Calculated properties

When Ca4SeO3 (Pm-3m) is calculated with PET-OMAD-S (machine-learned potential) (remark: doubtful: the cell and its end members may not have kept one structure), the energy of mixing from CaO and CaSe in the Fm-3m structure is 383.7 meV/atom.